Calculated properties

K2LiAg3V2O8 [P-4], +2% biaxial strain in the (001) plane by r²SCAN => ε⊥ (normal to the (001) plane) -3.398 %
cubic Ti6RhPd intermetallic [#200] by HSE12s => theoretical band gap 0.0 eV
cubic Sb2Ga2PAs3 [#216] by PET-OMAD-S (machine-learned potential) (remark: without LO-TO splitting) => maximum zone-center phonon frequency (no LO-TO splitting) 246 cm⁻¹
orthorhombic niobium germanide NbGe [#71], +1.5% [100] uniaxial strain by revTPSS => mean density of states in a window of roughly ±0.2 eV centred on EF 0.280 states/eV per atom, average band velocity magnitude at EF 3.382 10⁵ m/s
orthorhombic barium copper oxide Ba2CuO3 [#71], +2.4% [010] uniaxial strain by LDA => mean density of states in a window of roughly ±0.2 eV centred on EF 0.119 states/eV per atom
Mg2Ni2Al [Immm], +4.5% shear strain between [001] and [100] by GGA-PBEsol => mean density of states in a window of roughly ±0.2 eV centred on EF 0.441 states/eV per atom, E_strained − E_unstrained 4.602 meV atom⁻¹, shear stress σs 2.160 GPa
LaNiAl [C2/m] by OFR2 (remark: doubtful: it includes the strain energy of another functional's geometry) => formation enthalpy -0.5 eV atom⁻¹
rhombohedral gold indium tin antimonide Au4In3Sn3Sb2 [#160], (0001) plane strained biaxially by +0.5% by r²SCAN => a 4.676 angstrom, c-axis lattice parameter 47.77 angstrom, calculated density 9.539 g/cm3, mean nearest-neighbor separation 2.868 angstrom, shortest bond length from In to its first coordination sphere 2.816 angstrom, longest In bond length in the first coordination shell 3.423 angstrom